Computed values

crystal; symmetry; case; theory; result
Al2CaSiN4; P21; -; r²SCAN; bulk modulus B 176 GPa
ThAl2CaO6; Pmma; -; G0W0 with the Bethe-Salpeter equation (from r2SCAN); "computed optical energy gap from BSE on top of G0W0 6.56 eV; lowest zero-momentum exciton energy E_X (G0W0/BSE) 6.57 eV; computed electron–hole binding energy counted in the optical gap E_opt 0.42 eV"
Zn3OF4; Cmcm; -; DD-r2SCANH with spin-orbit coupling; DD-r2SCANH minimum direct gap minus fundamental gap 0.11 eV
CuIrB; Fdd2; -; r²SCAN; bulk modulus B 202 GPa
AlAuPd6; I41/amd; -; r²SCAN; magnetization M 0.00 μB/atom
Al2MgTe4; R-3m; -; r2SCAN+rVV10; magnetization M 0.00 μB/atom
MnCr2N3; P6322; (10-12) surface; r²SCAN; E_surf 2.48 J m-2
In7Y8PbO24; P-1; -; r2SCANh; computed E_gap 2.12 eV
KSn2Ge3; C2/m; -; r²SCAN; computed E_gap 0.00 eV
YNaS2; R-3m; -; r2SCAN+rVV10; heat of formation -2.16 eV per atom
ordered Sn0.5Ge0.5O2; Pbcn; gap: HSE06, wavelength: 589, thickness: 500; r2SCAN with independent particles and HSE06's gap, at 589 nm; "refractive index at 589 nm (for photon energies below the direct gap) 1.97; birefringence at 589 nm (if below the direct band gap) 0.041"
YCuS2; Pnma; -; HSE; computed E_gap 2.64 eV